Within LDA, LiSrP (P4/nmm) is found to have a bulk modulus B_0 of 53 GPa.
Within PET-OMat-S (machine-learned potential), NbHfCN (R3m) (remark: without LO-TO splitting) is found to have a top zone-centre optical mode of 623 cm-1.
Within r2SCAN+D3(BJ), ZnAsSe2S (P-1) (in the unit cell of ZnPSe2S) is found to have an avg. NN distance r_NN of 2.286 angstrom and a mean As-site bond distance (CN = 4) of 2.290 angstrom.
Mo3N (P6322) was studied in rev-vdW-DF2, where its density of states within about 0.2 eV of the Fermi energy equals 0.696 states/eV per atom.
Cd4SSeTe2 (R3m) (+0.5% (0001) biaxial strain) was studied in HSE06, where its frequency of the lowest Γ-point optical mode (negative values denote imaginary frequencies) equals 26.10 cm-1.
Within PET-MAD-S 1.6 (machine-learned potential), Cd5SSeTe3 (R3m) is found to have an E_f of -0.63 eV per atom.
Within LDA, ScLa2 (C2/c) is found to have a density of states within about 0.2 eV of the Fermi energy of 1.840 states/eV per atom.
BaHN (I4mm) was studied in PBEsol, where its ε_s equals 20.6.